{"formula": "(0 1 0) Hg2S3SeZn2 surface", "sg": "Cm, no. 8", "case": "thickness t = 8.0 Å", "xc": "DFT-r2SCAN", "surface energy [J/m2]": 0.3}
{"formula": "(0 0 1) Au2Nb surface", "sg": "Cmcm, no. 63", "case": "thickness t = 4.8 Å", "xc": "DFT-HSE06", "remark": "doubtful: it includes the strain energy of another functional's geometry", "surface energy [J/m2]": 1.0}